Simulation summary

Within r²SCAN, Zr2CoIrAs2 [Pm] is found to have an electrons per atom (filled shells, As 4s) of 1.6, a band centre from the valence band top (filled shells, As 4s) of -11.63 eV, an electrons per atom (filled shells, As 4p) of 3.7 and a band centre from the valence band top (filled shells, As 4p) of -3.82 eV.
Within r²SCAN+rVV10, CdSb2 [P43212] is found to have a volume of 35.3 Å³ per atom.
Within r²SCAN, Fr4PdSi2O7 [No. 2] is found to have an energy above hull of 0.0 meV/atom, a density of 6.23 g/cm³ and a formation energy with spin-orbit coupling of -2.181 eV/atom.
Within r²SCAN+U+rVV10, C4H12Co2N2O8P2 [No. 2] is found to have a hole density of states mass of 15 m_e, an effective density of valence states at 300 K of 1.4e+21 per cm³ and a distance to the next valence band of its spin of 0.01 eV.